Simulation summary

compound; space group; functional; result
ZrNiGe half-Heusler; -; HSE06; E_f -0.9 eV atom⁻¹
PbTaNbO6; Cm; r²SCAN; "maximum phonon frequency at Γ (simulation cell) 837.9 cm^-1; mixing enthalpy with respect to C2/m PbNb2O6 and C2/m PbTa2O6 -1.170 meV per atom"
Mg2HgZn5S8; P3m1; PBEsol; "directionally averaged hole effective mass (harmonic mean) 0.518 m₀; G_H 24.94 GPa; Young's modulus (Voigt–Reuss–Hill average) 66.80 GPa; elastic modulus C11 104.2 GPa; elastic modulus C12 53.23 GPa"
Rb2CrBr4; I4/mmm; HSE06; E_f -1.6 eV atom⁻¹